Calculated properties

rev-vdW-DF2 gives SnTiS$_{2}$Se$_{2}$ (P-3m1) (remark: without LO-TO splitting) a highest Γ-point phonon frequency of 305 cm-1.
PET-OMat-S (machine-learned potential) predicts that the titanium aluminum silicide TiAlSi (P3$_{2}$12) (remark: doubtful: the cell is unstable against strain in DFT) has an elastic tensor component C$_{11}$ of 190.1 GPa, an elastic tensor component C$_{12}$ of 54.02 GPa, an elastic tensor component C$_{13}$ of 66.84 GPa, an elastic tensor component C$_{33}$ of 269.9 GPa and an elastic tensor component C$_{44}$ of -0.17 GPa.
r2SCAN+rVV10 predicts that the lead silicide PbSi$_{3}$ (C2/m) has a mean atomic volume of 24.1 Å³ per atom.
LDA gives the titanium vanadium bromide TiVBr$_{6}$ (P-31m) (on the lattice of HfVBr6) a calculated band gap of 0.19 eV.
r2SCAN+rVV10 predicts that the chromium aluminum boride Cr$_{2}$AlB (P6$_{3}$/mmc) (-0.8% uniaxial strain along [11-20]) has a calculated band gap of 0.00 eV.
HSE06 gives the Mo-Nb-Ru-Cu compound MoNbRuCu (P2/m) (on the lattice of TaNbRuCu) a N(E) within ~0.2 eV of E$_{F}$ of 0.635 states/eV per atom and an average electron speed at the Fermi level of 4.705 10⁵ m/s.
WC gives the titanium molybdenum nitride Ti$_{3}$MoN$_{2}$ (Imm2) (remark: doubtful: it includes the strain energy of another functional's geometry) an E$_{form}$ of -1.21 eV per atom.
SevenNet-l3i5 (machine-learned potential) gives TiNb2Rh3 (P4/mmm) a K$_{0}$ of 222 GPa.